KCu4In6 [P-6m2]
functional: DFT-LDA
bulk modulus: 74 GPa

In<sub>3</sub>P<sub>2</sub>As [No. 156]
functional: hybrid DFT (HSE06)
theoretical energy band gap: 0.97 eV